DFT results

monoclinic BiCrAsO6 (C2)
functional: r2SCAN+U
average net Bader charge per Bi atom: 2.13 e
average net Bader charge per Cr atom: 2.08 e
average net Bader charge per As atom: 2.87 e
average net Bader charge per O atom: -1.18 e

tetragonal Ba4YCuW2O12 (P4/mmm)
functional: DFT-r2SCAN
average net Bader charge per Ba atom: 1.61 e
average net Bader charge per Y atom: 2.21 e
average net Bader charge per Cu atom: 0.85 e
average net Bader charge per W atom: 3.08 e
average net Bader charge per O atom: -1.30 e

tetragonal Ba5Al (P4/mmm)
functional: DFT-r2SCAN
average net Bader charge per Ba atom: 0.33 e
average net Bader charge per Al atom: -1.59 e

orthorhombic CmBS3 (Pna2_1)
functional: DFT-r2SCAN
⟨q_Bader⟩(Cm): 1.92 e
average net Bader charge per B atom: 1.77 e
average net Bader charge per S atom: -1.23 e

monoclinic Tl2Cu2CrSe4 (C2/m)
functional: DFT-r2SCAN
average net Bader charge per Tl atom: 0.57 e
average net Bader charge per Cu atom: 0.40 e
average net Bader charge per Cr atom: 1.26 e
average net Bader charge per Se atom: -0.80 e

ScCu2Si2 (I4/mmm)
functional: DFT-r2SCAN
average net Bader charge per Sc atom: 1.59 e
average net Bader charge per Cu atom: -0.30 e
average net Bader charge per Si atom: -0.50 e

rhombohedral SrAg8Te6 (R-3)
functional: r2SCAN+rVV10
average net Bader charge per Ag atom: 0.12 e
average net Bader charge per Sr atom: 1.43 e
average net Bader charge per Te atom: -0.40 e

hexagonal Rb5AuAs2 (P6_3/mmc)
functional: r2SCAN+rVV10
average net Bader charge per Rb atom: 0.71 e
average net Bader charge per Au atom: -0.76 e
average net Bader charge per As atom: -1.39 e

monoclinic Rb2BaZn2O4 (C2/m)
functional: DFT-r2SCAN
average net Bader charge per Rb atom: 0.82 e
average net Bader charge per Ba atom: 1.52 e
average net Bader charge per Zn atom: 1.15 e
average net Bader charge per O atom: -1.36 e

orthorhombic Na2Tl (C222_1)
functional: DFT-r2SCAN
average net Bader charge per Na atom: 0.71 e
average net Bader charge per Tl atom: -1.43 e

monoclinic Ti6As2O (C2/m)
functional: DFT-r2SCAN
average net Bader charge per Ti atom: 0.90 e
average net Bader charge per As atom: -1.95 e
average net Bader charge per O atom: -1.49 e

monoclinic ordered Cs0.2Rb0.8F (C2/m)
functional: DFT-r2SCAN
average net Bader charge per Cs atom: 0.89 e
average net Bader charge per Rb atom: 0.88 e
average net Bader charge per F atom: -0.88 e

monoclinic KReOBr4 (C2/m)
functional: r2SCAN+rVV10
average net Bader charge per K atom: 0.83 e
average net Bader charge per Re atom: 1.99 e
average net Bader charge per O atom: -1.00 e
average net Bader charge per Br atom: -0.46 e

tetragonal Ba5In (P4/mmm)
functional: DFT-r2SCAN
average net Bader charge per Ba atom: 0.34 e
average net Bader charge per In atom: -1.62 e

monoclinic Na2Cu2ZrSe4 (C2/m)
functional: DFT-r2SCAN
average net Bader charge per Na atom: 0.87 e
average net Bader charge per Cu atom: 0.34 e
average net Bader charge per Zr atom: 2.02 e
average net Bader charge per Se atom: -1.11 e

Ag2Mo2O7 (P-1)
functional: DFT-r2SCAN
average net Bader charge per Ag atom: 0.77 e
average net Bader charge per Mo atom: 2.77 e
average net Bader charge per O atom: -1.01 e

orthorhombic CaAuGa2Al (Imm2)
functional: DFT-r2SCAN
average net Bader charge per Ca atom: 1.43 e
average net Bader charge per Au atom: -1.86 e
average net Bader charge per Ga atom: -0.49 e
average net Bader charge per Al atom: 1.41 e

orthorhombic Mo2CoPt (Pmm2)
functional: DFT-r2SCAN
average net Bader charge per Mo atom: 0.62 e
average net Bader charge per Co atom: -0.19 e
average net Bader charge per Pt atom: -1.05 e

tetragonal Sr2Pt4GaAl3 (P-4m2)
functional: DFT-r2SCAN
average net Bader charge per Sr atom: 1.42 e
average net Bader charge per Pt atom: -2.20 e
average net Bader charge per Ga atom: 0.44 e
average net Bader charge per Al atom: 1.83 e

orthorhombic Fr2Rh3S4 (Fmmm)
functional: r2SCAN+rVV10
average net Bader charge per Fr atom: 0.81 e
average net Bader charge per Rh atom: 0.33 e
average net Bader charge per S atom: -0.65 e

NbW4Mo (C2/m)
functional: DFT-r2SCAN
average net Bader charge per Nb atom: 0.82 e
average net Bader charge per W atom: -0.21 e
average net Bader charge per Mo atom: 0.03 e

BaIrBi3 (Pmn21)
functional: r2SCAN+rVV10
average net Bader charge per Ba atom: 1.25 e
average net Bader charge per Ir atom: -0.99 e
average net Bader charge per Bi atom: -0.09 e

orthorhombic Y2Al3 (Fdd2)
functional: DFT-r2SCAN
average net Bader charge per Y atom: 1.46 e
average net Bader charge per Al atom: -0.97 e

monoclinic Cs2NaLi3Sb2 (Pm)
functional: r2SCAN+rVV10
average net Bader charge per Cs atom: 0.66 e
average net Bader charge per Na atom: 0.76 e
average net Bader charge per Li atom: 0.86 e
average net Bader charge per Sb atom: -2.33 e

SmIr2Si2 (I4/mmm)
functional: DFT-r2SCAN
average net Bader charge per Sm atom: 1.65 e
average net Bader charge per Ir atom: -1.56 e
average net Bader charge per Si atom: 0.73 e

rhombohedral NaPbIn2I6 (R3)
functional: r2SCAN+rVV10
average net Bader charge per Na atom: 0.87 e
average net Bader charge per Pb atom: 1.02 e
average net Bader charge per In atom: 0.76 e
average net Bader charge per I atom: -0.57 e

orthorhombic Gd2OSe2 (Pnma)
functional: DFT-r2SCAN
average net Bader charge per Gd atom: 1.98 e
average net Bader charge per O atom: -1.37 e
average net Bader charge per Se atom: -1.29 e

orthorhombic HfZr6Zn5 (Immm)
functional: DFT-r2SCAN
average net Bader charge per Hf atom: 0.09 e
average net Bader charge per Zr atom: 0.90 e
average net Bader charge per Zn atom: -1.10 e

triclinic Li5Mn3O8 (P1)
functional: r2SCAN+U
average net Bader charge per Li atom: 0.90 e
average net Bader charge per Mn atom: 1.91 e
average net Bader charge per O atom: -1.28 e

NbCrPt2 (P4/mmm)
functional: DFT-r2SCAN
average net Bader charge per Nb atom: 1.29 e
average net Bader charge per Cr atom: 0.80 e
average net Bader charge per Pt atom: -1.05 e

triclinic C3H5N3O4S (P-1)
functional: r2SCAN+rVV10
average net Bader charge per C atom: 1.17 e
average net Bader charge per H atom: 0.30 e
average net Bader charge per O atom: -1.18 e
average net Bader charge per N atom: -1.10 e
average net Bader charge per S atom: 3.05 e

tetragonal BaCu2Sb2 (I4/mmm)
functional: DFT-r2SCAN
average net Bader charge per Ba atom: 1.28 e
average net Bader charge per Cu atom: -0.07 e
average net Bader charge per Sb atom: -0.57 e